[DFT-LDA] FeRu₅Si₄ [P4/mmm, no. 123] (remark: not the ground state; doubtful): N(E) within ~0.2 eV of E_F = 0.475 states/eV per atom